{"formula": "rhombohedral ScAs3Se2Te4", "sg": "R3m", "xc": "rVV10", "directionally averaged hole effective mass (harmonic mean) [m_0]": 0.327}
{"formula": "Mg2In2Se3Te2", "sg": "P-3m1", "xc": "r2SCAN+D3(BJ)", "directionally averaged hole effective mass (harmonic mean) [m_0]": 0.363}
{"formula": "monoclinic Li2PbCl4", "sg": "C2/m", "xc": "DFT-r2SCAN", "directionally averaged hole effective mass (harmonic mean) [m_0]": 1.474}
{"formula": "Ag2Al2Se3S", "sg": "C2", "xc": "DFT (LDA)", "directionally averaged hole effective mass (harmonic mean) [m_0]": 0.385, "ΔE_mix vs. I-42d AgAlSe2 and I-42d AgAlS2 [meV per atom]": 2.700}